[PBE0-D3(BJ)/SMD//B3LYP-D4] reaction of NH3(aq) with the low-k SiOCH model cluster Si(CH3)3-OSiH3 that cleaves the Si–O bond, 3 further explicit waters, etchant at 1 mol/L, associative path (remark: this method missed its lab check; the change with temperature is unreliable): log10 k (Eyring, per bond, k in s⁻¹, 80 °C, 1 M etchant) = -5.0
[r²SCAN+rVV10] hydrogenated amorphous silicon carbonitride (SiCN:H) with 21% H (modelled as Si46N32C26H28), reaction Si-C + HF → Si-F + H-C of one molecule with one Si-C bond, at one 1.91 Å bond picked as typical, with the attacked Si bonded to 2 N and 2 C, and the leaving C to 4 Si at angles of 98°, 118° and 137° to the bond (remark: this method missed its lab check on reaction energies; the glass is a bond-switching model; other bonds change too; this glass's gap and easiest reactions may be those of defects): reaction Gibbs energy at 25 °C and 1 bar partial pressure of each gas = 0.10 eV, reaction Gibbs energy at 400 °C and 1 bar partial pressure of each gas = 0.71 eV, reaction Gibbs energy at 900 °C and 1 bar partial pressure of each gas = 1.51 eV
[optB88-vdW//rev-vdW-DF2] dissociation of adsorbed BCl3 into adsorbed BCl2 and Cl on B-precovered Mo(321) (23.4 B atoms per nm²), 1.11 nm² cell (remark: the same calculation in rev-vdW-DF2 missed its lab check on clean surfaces' barriers; the surface itself rearranges; the layer rearranges into a lower form than its reference; the layer has a lower arrangement that the search missed; the saddle has no imaginary mode on a rigid slab; counts from the reactant's rearranged layer): reverse barrier referenced to the products adsorbed separately = 0.55 eV
[ωB97M-V//ωB97X-D3(BJ)] gaseous AlMe2(AsH3), name: (arsine)dimethylaluminium: energy of the optimised cation relative to the vertically ionised molecule = -0.86 eV, energy of the optimised anion relative to the vertically formed anion = -0.36 eV
[transition-state theory on optB88-vdW//r²SCAN+rVV10] bare Ru(0001), reaction HfCp2Me2 → C12H15Hf* + H* (by C-H scission; HfCp2Me2 = bis(cyclopentadienyl)dimethylhafnium), 1.01 nm² cell, gas at 10 Pa (remark: r2SCAN+rVV10 missed its lab check on sticking probabilities; a lower path may exist; with estimated vibrations): log10 of the first-order rate constant for reaction of the adsorbed species, in s⁻¹, at 250 °C = 7.7
[r²SCAN+rVV10] SiHMe3 adsorbed on bare C54-TiSi2(001), coverage 0.64 per nm², intact (remark: not checked against measurements; the thin slab distorts; the surface is metastable, as it has a lower form; at best metastable, as a reacted form is lower in r2SCAN+rVV10): Ead (negative values indicate attraction to the surface) = -0.89 eV
[DD-RSH-CAM] zinc-blende gallium(III) phosphide, C_i center (remark: a lower state may be missing; this method missed its lab check): most positive stable charge state = 1 e, lowest thermodynamically stable charge state = -2 e
[r²SCAN+rVV10] β-Si3N4(0001) with 6.0 F and 6.0 NH per nm², after adsorbing 5.3 HF per nm², 1.50 nm² cell (remark: a rebuilt layer, which a real surface needn't reach): mean Bader charge of lifted surface Si bonded to 1 F from the added atoms, before modification = 3.27 e, post-modification mean Bader charge, lifted surface Si bonded to 1 added F = 3.30 e, ⟨d(Si–N)⟩ before modification (unbroken back bonds, lifted surface Si bound to 1 added F) = 1.704 Å, average length of the remaining back bonds to N on the modified surface, for lifted surface Si binding 1 added F = 1.709 Å